Computed values

reactant-side complex (gas-phase ligand exchange, VOCl₃ + AlH₃ → VH(O)Cl₂ + AlH₂Cl), singlet state by ωB97X-D3(BJ) → vanadium–chlorine distance for the bond that the reaction cleaves 2.16 angstrom, Mayer bond order of the reaction's scissile V–Cl bond 1.16, aluminum–hydrogen distance for the bond that the reaction cleaves 1.78 angstrom, Mayer bond order of the reaction's scissile Al–H bond 0.36, separation of the vanadium and hydrogen atoms between which the reaction forms a bond 1.74 angstrom, bond order (Mayer) of the V–H bond formed on going from reactants to products 0.56